First-principles data

Crystal  Symmetry  Functional  Absorption of a small sphere in water (400 to 700 nm) [μm²/μm³]  Absorption of a small sphere in water (700 to 1350 nm) [μm²/μm³]
orthorhombic Mg₆IrBi₂  Immm  r²SCAN+rVV10  11  10